formula & symmetry & system & method & remark & result & measured \\
\hline
A15 AuTa3 & - & - & HSE06 & - & calculated electronic band gap 0.00 eV & band gap = 0 eV (A15, a metal, no gap) \\
Al2InZnSr & Imm2, No. 44 & - & HISS & - & density of states within about 0.2 eV of the Fermi energy 0.166 states/eV per atom & - \\
Ga3BNAs3 & Cm, No. 8 & - & r2SCAN & - & formation energy -0.14 eV/atom & - \\
Al4RhRu3 & Cmmm, No. 65 & - & BEEF-vdW & - & formation energy -0.80 eV/atom & - \\
Al2AgAsTe2 & I-4m2, No. 119 & - & PBEsol & - & calculated electronic band gap 0.76 eV & - \\
RuNb3 & Fm-3m, No. 225 & - & PBEsol & - & V/N 16.3 Å3/atom & - \\
Rb2Sb2STeSe2 & P1, No. 1 & - & r2SCAN & - & effective mass of electrons 0.50 m_0 & - \\
BaLu2Ag3 & P4/mmm & - & HSE06 & - & frequency of the lowest Γ-point optical mode (negative values denote imaginary frequencies) 41.14 cm-1 & - \\
NiCoGe2Si2 & R-3m, No. 166 & - & vdW-DF-C09 & doubtful: it includes the strain energy of another functional's geometry & formation energy -0.29 eV/atom & - \\
Sn3ZrS3Se5 & P3m1, No. 156 & - & rVV10 & - & effective mass of electrons 0.44 m_0 & - \\
fluorite ceria & - & +1% biaxial strain in the (111) plane & r2SCAN & - & frequency of the lowest Γ-point optical mode (negative values denote imaginary frequencies) 260.7 cm-1; κl,avg (300 K) 12.78 W/(m K); in-plane (⊥ c) lattice thermal conductivity at 300 K 12.41 W/(m K); κL,c(300 K) 13.51 W/(m K); average lattice thermal conductivity of the isotopically pure crystal at 300 K 12.79 W/(m K) & unstrained CeO2 (Fm-3m): thermal conductivity = 12.1 W/(m K) (typical insulator ceramic), thermal conductivity = 11.5 W/(m K) (ceramic, 311 K, not fully dense, bulk density 6.20 g/cm3, high vacuum apparatus) \\
AuKCsP & P2_1/m, No. 11 & at 2 GPa & RS-DDH & - & calculated lowest direct bandgap 1.569 eV & - \\